Simulation summary

With HISS, we obtain for SnAlTi4C2 in P-6m2 an electronic density of states near the Fermi level (within about 0.4 eV) of 0.310 states/eV per atom. With HSE06, we obtain for the (11-20) facet of ZnHg4Se2Te3 in R3m (film thickness 8.9 Å) a calculated Eg of 1.4 eV. Calculations on Co3Hf2Si4 in P21/c with r2SCAN yield a minimum interatomic distance of 2.277 Å. Calculations on the (001) facet of InAu3 in Pmmn (film thickness 20.5 Å) with r2SCAN yield a workfunction of 4.6 eV.